Simulation summary

| Compound | Space group | System | Functional | Remark | Result |
|---|---|---|---|---|---|
| Ge-I | - | substitutional N impurity (NGe), at the measured lattice, charge -1 | r²SCAN | such values missed their lab check; one k-point can split like atoms by about 0.3 eV | initial-state contribution to the Ge 2p XPS binding-energy shift from the pristine crystal, averaged over 3 atoms 4.7 Å from the defect centre -0.46 eV |
| zinc-blende SiGe | F-43m | interstitial H next to interstitial O, an ordered alloy, charge +1 | r²SCAN | such values missed their lab check; one k-point can split like atoms by about 0.3 eV | Ge 2p E$_{B}$(defective) − E$_{B}$(pristine) in the initial-state picture for an atom 2.1 Å from the defect centre 0.93 eV; Ge 2p E$_{B}$(defective) − E$_{B}$(pristine) in the initial-state picture for an atom 2.7 Å from the defect centre 0.18 eV; Ge 2p E$_{B}$(defective) − E$_{B}$(pristine) in the initial-state picture for an atom 3.1 Å from the defect centre 0.44 eV; Ge 2p E$_{B}$(defective) − E$_{B}$(pristine) in the initial-state picture for an atom 3.4 Å from the defect centre 0.16 eV; Ge 2p E$_{B}$(defective) − E$_{B}$(pristine) in the initial-state picture for an atom 3.6 Å from the defect centre 0.35 eV; Ge 2p binding energy shift from the defect-free crystal in the initial-state approximation, for one atom 3.8 Å from the defect centre (lower value of 2 site types at this distance) 0.26 eV |